Calculated properties

A film, in (11-20) orientation, of CaGe<sub>2</sub> (calcium digermanide) (approximately 10 Å thick, with Mg on the outermost Ca sites) was studied in PBEsol, where its WF equals 4.25 eV.
A (110) slab of RhZr<sub>3</sub>N (Cmcm) (9.4 Å thin film) was studied in PBEsol, where its WF equals 3.32 eV.